Calculated properties

EAM (force field) predicts that Mo6PtAl in P-4m2 has a bulk modulus of 231 GPa.
LAK predicts that WSiC2 in P-4m2 has a density of states within about 0.2 eV of the Fermi level of 0.671 states/eV per atom and a mean Fermi velocity of 4.065 10⁵ m/s.